First-principles data

NaPr3Ge4O13 (P-1) by r2SCAN => formation energy per atom -2.58 eV atom⁻¹
HgInAsSe (R3m, #160) by r2SCAN => formation energy per atom -0.35 eV atom⁻¹
CaIrSn2 (Cmcm, #63) by r2SCAN => formation energy per atom -0.63 eV atom⁻¹
Hf2Cd (I4/mmm, #139) by r2SCAN => formation energy per atom -0.09 eV atom⁻¹
pseudobrookite Ga2TiO5 by r2SCAN => formation energy per atom -2.51 eV atom⁻¹
Fe2Co3Si (Cmmm, #65) by r2SCAN => formation energy per atom -0.31 eV atom⁻¹
BaCu2SnS4 (P3121, #152) by r2SCAN => formation energy per atom -0.97 eV atom⁻¹
CuRuO4 (Pnc2, #30), no spin by r2SCAN => formation energy per atom -0.83 eV atom⁻¹